Simulation summary

We ran PBEsol on orthorhombic Mo₂WTaP₄ in Pmm2, No. 25 and found that its mean atomic volume is 14.5 Å³/atom. When rhombohedral ZrSn₂SiO₆ in R3, No. 146 is calculated with r2SCAN+rVV10, the mean atomic volume is 15.2 Å³/atom. We ran PBEsol on triclinic ordered AgTe₀.₂₅S₁.₇₅ in P1, No. 1 ((001) in-plane biaxial strain of +2.4%) (remark: without LO-TO splitting) and found that its highest Γ-point phonon frequency is 409 1/cm. We ran rigid-ion Morse (force field) on tetragonal ordered Mg₀.₂₅Zn₀.₇₅O in I-42m, No. 121 (+1% uniaxial strain parallel to [100]) and found that its mean atomic volume is 11.8 Å³/atom. We ran MACE-MPA-0 (machine-learned potential) on rhombohedral Ti₂NSb in R3m, No. 160 and found that its elastic stiffness coefficient c44 is 55.82 GPa, its Poisson's ratio ν_H in the Hill approximation is 0.317, its polycrystalline longitudinal elastic wave velocity v_l is 6.069 km s⁻¹, its transverse acoustic velocity v_T in polycrystalline form is 3.142 km s⁻¹ and its elastic Debye temperature θ_D is 430.9 K. We ran TM on monoclinic CdMg₂TeSe₂ in Cc, No. 9 and found that its mean atomic volume is 28.9 Å³/atom. When monoclinic CoAsO₄ in C2/m, No. 12 ((100) in-plane biaxial strain of -2.4%) is calculated with rVV10, the E(ε) − E(0) is 18.45 meV/atom and the mean in-plane normal stress in the tension-positive convention is -11.91 GPa. When NbPtZn in P-6m2 is calculated with vdW-DF3-opt1, the near-Fermi-level density of states (DOS, window half-width ≈ 0.2 eV) is 0.421 states/eV per atom and the average band velocity magnitude at E_F is 5.651 10⁵ m/s. We ran PET-MAD-S 1.6 (machine-learned potential) on triclinic ordered Al₁.₂₅Ga₀.₇₅O₃ in P1, No. 1 and found that its mean atomic volume is 8.7 Å³/atom. We ran PBEsol on rhombohedral NbRb₃SeTe₃ in R3m, No. 160 ((0001) in-plane biaxial strain of +1.2%) (remark: doubtful) and found that its static k value is 9.3. When rhombohedral In₂MgGeO₆ in R-3, No. 148 is calculated with LDA, the theoretical minimum direct energy gap is 2.027 eV. We ran r2SCAN on tetragonal InNaSe₂ in I-42d, No. 122 (at the lattice parameters of NaGaSe₂) and found that its static k value is 7.8.